{"compound": "Y2ZnGeO6", "space_group": "I-42m", "method": "r2SCAN meta-GGA", "total magnetic moment per atom [μB per atom]": 0.00}
{"compound": "HfC2O5", "space_group": "P-1", "method": "r2SCAN+rVV10", "formation energy ΔEcp relative to the most competing phases [meV/atom]": 94}
{"compound": "In3WN5", "space_group": "P63/mmc", "method": "r2SCAN meta-GGA", "total magnetic moment per atom [μB per atom]": 0.00}
{"compound": "RuAl2Si", "space_group": "P4/nmm", "method": "r2SCAN meta-GGA", "ρ [g/cm3]": 5.48, "formation energy ΔEcp relative to the most competing phases [meV/atom]": 182, "atomization energy per atom [eV atom⁻¹]": 4.93, "total DOS at the Fermi energy [per eV per atom]": 0.19}